Computed values

Task: estimate the r2SCAN result for InRh6Sc5 [No. 65].
Answer: R(450 nm) 31 %, R(550 nm) 45 %, R(633 nm) 54 % and R(650 nm) 56 %